How well do first-principles methods describe KN3O4 (P21/c)?

### Formation energy
| source | value | notes |
|---|---|---|
| r2SCAN meta-GGA | -0.447 eV/atom | calculated |
| experiment | -250 kJ/mol, or -0.324 eV/atom | formation enthalpy |
| experiment | -264.18 kJ/mol, or -0.34226 eV/atom | formation enthalpy |

### Density
| source | value | notes |
|---|---|---|
| r2SCAN meta-GGA | 2.24 g/cm³ | calculated |
| experiment | 2.201 g/cm³ | - |
| experiment | 2.171 g/cm³ | - |